rhombohedral LiPt<sub>2</sub>Cu<sub>2</sub> (R-3m) / phonons alone in r²SCAN, at 300 K / mean free path of electrons at 300 K in r2SCAN: 22.8 nm